Computed values

GGA-PBEsol run on SrPdSi3 (I4mm, no. 107) finished: E_form = -0.61 eV/atom
HSE run on MnGe4Se5, (100) film, about 9 Å thick finished: largest atomic spin magnetic moment = 4.489 Bohr magnetons
r²SCAN run on ordered Mg0.2Cd0.8S0.6Te0.1Se0.3 (Pm, no. 6) finished: cell volume per atom = 26.9 Å3/atom
GGA-PBEsol run on SrMg2In9 (P4/mmm, no. 123), In_Mg^{×}, periodic cell with 24 atoms finished: density of states N(E) averaged over approximately EF ± 0.4 eV = 0.443 states/eV per atom
HSE run on TiMoC (R3m, no. 160), (11-20) facet, 6.0 Å slab finished: workfunction = 3.33 eV
r²SCAN run on Ir2InO6 (P-31m), (11-20) surface, 5.1 Å film finished: average nearest-neighbor distance ⟨dNN⟩ = 1.929 Å, slab thickness between the outermost nuclei = 4.552 Å, minimum interatomic distance = 1.850 Å
r²SCAN run on Nb2MoSe2Te4 (P3m1, no. 156), P_Se (site 1 of 2), sublattice concentration 1/8 (remark: doubtful: the cells may differ in a second way, such as a distortion that only some of them made, so their differences needn't come from the stated change) finished: density of states N(E) averaged over approximately EF ± 0.4 eV = 0.600 states/eV per atom
GGA-PBEsol run on ordered Hf2In0.5Ga0.5 (P4/mcc, no. 124), In_Ga^{×}, supercell size: 24 atoms, reference: pure elements finished: E_f = 1.18 eV
r²SCAN run on CsVSSe2 (P-1, no. 2), (010) facet, 6.6 Å slab finished: surface energy = 0.24 J/m^2
HSE run on RbO8 (C2/m, no. 12) finished: density of states N(E) averaged over approximately EF ± 0.4 eV = 0.180 states/eV per atom
PBEsol+SOC run on PrFe2Si2 (I4/mmm, no. 139), (101) facet, 3.6 Å slab finished: workfunction = 4.61 eV
GGA-PBEsol run on Ti3AlB4 (Pmmm, no. 47), Cd_Al, sublattice concentration 1/4 finished: energy of substitution = 0.80 eV